La₃Ca₂H₁₃ in C2/m by r²SCAN -> net spin moment 0.00 μB/atom